According to VASP (HSE06, coarse mesh), GaIn3As3P at a strain of −1% has a log10(direct Auger coefficient Cp) of -28.42 cm⁶/s and a height of the lowest X or L conduction-band minimum of 0.468 eV.